Simulation summary

amorphous Ga-Zn mixed oxide with a molar Ga-to-Zn ratio of 5:1, O atom (bonded to 3 Ga; 2.50 Å from the defect) at interstitial H (charge +1; as a hydroxyl; nearest metals Ga at 2.4 Å, Ga at 2.4 Å, Ga at 2.4 Å, Ga at 2.5 Å and Ga at 2.9 Å) by HSE06 on r²SCAN geometries (remark: such values missed their lab check; a learned potential made the glass) => quadrupole coupling C_Q of ¹⁷O 6.44 MHz
m-hafnium(IV) oxide, Zr–N defect pair (Zr_Hf–Nᵢ), defect charge 0, electron spin 1/2, point symmetry ~C1 by r²SCAN on HSE06 geometries (remark: this charge is never the stable one) => net spin on all the Hf atoms -0.01 electrons, net spin on all the N atoms 0.68 electrons, net spin on all the O atoms 0.33 electrons, net spin on all the Zr atoms 0.01 electrons
polar orthorhombic (Pca2_1) HfO₂, Sr on 3.12% of cation sites, compensating O vacancies on 1.56% of O sites, uncompensated O vacancies on 1.56% of O sites, unstressed, one Hf₃₁SrO₆₂ special quasi-random structure, single-domain, long axis labelled 1, positive 3 along the polarization relative to the fluorite parent phase by HSE06 (remark: not checked against measurements) => piezoelectric constant d33 -1.9 pm/V, piezoelectric constant d31 -3.3 pm/V, piezoelectric constant d32 -1.8 pm/V, piezoelectric constant d15 -3.4 pm/V, piezoelectric constant d24 5.4 pm/V, piezoelectric constant d33,f of a clamped film (along c) -3.36 pm/V
gaseous ZnHPh, name: hydrido(phenyl)zinc by binary-encounter-Bethe (BEB) theory on G0W0 levels//ωB97X-D3(BJ) (remark: not checked against measurements) => electron-impact ionization rate coefficient (Maxwellian electrons, kT = 2 eV) 6.6e-16 m³/s, electron-impact ionization rate coefficient (Maxwellian electrons, kT = 3 eV) 4.7e-15 m³/s, electron-impact ionization rate coefficient (Maxwellian electrons, kT = 5 eV) 2.7e-14 m³/s, electron-impact ionization rate coefficient (Maxwellian electrons, kT = 10 eV) 1.3e-13 m³/s